Simulation summary

Q: What does HSE06 give for MnGeO3 ilmenite?
A: The magnetic moment per atom is 0.00 Bohr magnetons per atom.

Task: estimate the r2SCAN result for NdPtIn (No. 189) (remark: 4f moments left out).
Answer: magnetic moment per atom 0.00 Bohr magnetons per atom

Q: What does r2SCAN give for CaAl2O4 (P21/m)?
A: The magnetic moment per atom is 0.00 Bohr magnetons per atom.

Q: What does rev-vdW-DF2 give for Cr3S4-type Co3Se4?
A: The magnetic moment per atom is 0.00 Bohr magnetons per atom.

Q: What does PBEsol give for In4GeSb2Te (I-42m)?
A: The magnetic moment per atom is 0.00 Bohr magnetons per atom.

Task: estimate the r2SCAN result for KMo3Se3 (No. 176).
Answer: magnetic moment per atom 0.00 Bohr magnetons per atom

Task: estimate the r2SCAN result for Zn3CrN4 (No. 31).
Answer: magnetic moment per atom 0.00 Bohr magnetons per atom

Q: What does r2SCAN give for Nd2PdAu2 (No. 12) (remark: 4f moments left out)?
A: The magnetic moment per atom is 0.00 Bohr magnetons per atom.

Q: What does r2SCAN give for Ti3TaGa2N2 (No. 156)?
A: The magnetic moment per atom is 0.00 Bohr magnetons per atom.

Q: What does r2SCAN give for L10 FeNi (P4/mmm)?
A: The magnetic moment per atom is 1.76 Bohr magnetons per atom.
In the lab, Fe0.5Ni0.5 (alloy, Fm-3m) shows a saturation moment per atom of 1.56 μB (single crystal, 300 K, disordered, volume magnetization).

Q: What does r2SCAN give for MgSc2S4 (Fd-3m)?
A: The magnetic moment per atom is 0.00 Bohr magnetons per atom.

Q: What does r2SCAN give for AgAl3As2Se2 (No. 115)?
A: The magnetic moment per atom is 0.00 Bohr magnetons per atom.

Task: estimate the r2SCAN result for HfTi2MnCo8 (R3m).
Answer: magnetic moment per atom 1.10 Bohr magnetons per atom

Task: estimate the r²SCANh result for thortveitite-type In2Ge2O7 (No. 12).
Answer: magnetic moment per atom 0.00 Bohr magnetons per atom

Task: estimate the r2SCAN result for NiRh4Si2 (R-3m).
Answer: magnetic moment per atom 0.20 Bohr magnetons per atom

Task: estimate the r²SCAN+rVV10 result for HoBr3 (No. 12) (remark: 4f moments left out).
Answer: magnetic moment per atom 0.00 Bohr magnetons per atom

Q: What does r2SCAN give for MnP-type PdSi (Pnma)?
A: The magnetic moment per atom is 0.00 Bohr magnetons per atom.

Q: What does r2SCAN give for half-Heusler ZrIrAs (F-43m)?
A: The magnetic moment per atom is 0.00 Bohr magnetons per atom.

Q: What does r2SCAN give for KWSbO6 (No. 46)?
A: The magnetic moment per atom is 0.00 Bohr magnetons per atom.

Q: What does r2SCAN give for Cr9CoB6 (No. 87)?
A: The magnetic moment per atom is 0.00 Bohr magnetons per atom.

Task: estimate the r2SCAN result for Zr6Ru7Ga16 (Fm-3m).
Answer: magnetic moment per atom 0.00 Bohr magnetons per atom

Q: What does r2SCAN give for Ag6CdF12 (No. 148)?
A: The magnetic moment per atom is 0.21 Bohr magnetons per atom.

Task: estimate the r2SCAN result for K2LiVO4 (C2/m).
Answer: magnetic moment per atom 0.00 Bohr magnetons per atom

Q: What does r2SCAN give for rock-salt BaO (Fm-3m)?
A: The magnetic moment per atom is 0.00 Bohr magnetons per atom.